Simulation summary

HSE06 gives F added to a regular Ge-Ge bond near the nitridated GeO2/Ge(001) interface (1.1 Å on the germanium side of interface no. 2) (remark: one site in one model; the passivant doesn't stay bonded at the defect; not checked against measurements) a binding energy EB in the n-type limit (EF at the Ge CBM, reference: F interstitial 7.0 Å into the Ge, positive means bound) of 0.45 eV.

r2SCAN gives the B_Si-Se_Si associate in diamond cubic Si (Fd-3m) (spin-polarized, total moment 0 μB at charge state +1 and 1 μB at charge state 0) (remark: such barriers missed their lab check, and real ones can be far lower) an Eb (Marcus), electron capture, q = +1 of 0.44 eV and a classical hole-capture energy barrier from the crossing of the configuration-coordinate curves, initial charge 0 of 2.29 eV.

PBEsol ΔSCF on r2SCAN+rVV10 geometries gives a C atom (in C4H12N2Sb; bonded to 3 H and N; 1.2 Å above the adsorbate-free surface's top heavy atom) of the adsorbed product of the step O-H* + Sb(NMe2)3 → O-Sb(NMe2)2* + HNMe2 on HfO2(-111) (monoclinic, hydroxylated, 2.3 terminal OH nm⁻² + 2.3 bridging OH nm⁻²) (at a coverage of 0.76/nm²) (remark: not checked against measurements; the product may have lower forms; less sure, as electrons probably drifted into a level that the hole pulls down) a core-level C 1s binding-energy shift (relative to C bonded to 3 H and N in gaseous Sb(NMe2)3) of -0.59 eV.

HSE06 on r2SCAN geometries predicts that a Ga atom (bonded to 4 O; 3.84 Å from the defect) at an O vacancy with one H 3.4 Å away (charge +1; as H on metal; the missing O was bonded to 1 In and 3 Ga; the metals nearest to the vacant site are Ga at 1.8 Å, Ga at 2.0 Å, Ga at 2.2 Å, In at 2.7 Å and Ga at 3.3 Å) in a-In-Ga-O (cation ratio In:Ga = 1:2) (remark: such values missed their lab check; a learned potential made the glass) has a ⁷¹Ga NMR quadrupolar coupling parameter C_Q of 21.0 MHz.

DD-PBE0 on HSE06 geometries gives Zr on Si's site next to interstitial Cu in alpha-quartz SiO2 (P3221) (charge +2, spin 1/2, about C1 symmetry, nucleus: Si with 4 O at 1.59 to 1.66 Å, 2.82 Å from the atom with the most spin) (remark: the isotropic part lacks core polarization) a Fermi-contact hyperfine coupling a for silicon-29 of 2.08 MHz and an A_dip(²⁹Si) (A∥ = A_iso + 2A_dip) of -0.50 MHz.

optB88-vdW//rev-vdW-DF2 gives the reaction CCCHCHCC* → CCHCHCC* + C* on Rh(100) (remark: not checked against measurements) a ΔE_rxn (species adsorbed separately) of -0.09 eV.

TASK predicts that P on C's site near the interface of SiO2 on 4H-SiC(11-20) (2.1 Å into the 4H-SiC from interface 1) (remark: one site in one model; shallow levels aren't counted) has an equilibrium charge state for EF = E_VBM of 4H-SiC of 1 e and an equilibrium defect charge with EF aligned to the bottom of the conduction band of 4H-SiC of -1 e.

r2SCAN on HSE06 geometries gives the Ga_Ge-Si_Ge associate in rutile GeO2 (P4_2/mnm) (charge 0, spin 1/2, about Cs symmetry, nucleus: Si with 6 O at 1.74 to 1.84 Å, part of the defect, 1.84 Å from the atom with the most spin) a net spin within the atom's Voronoi cell of -0.009 electrons.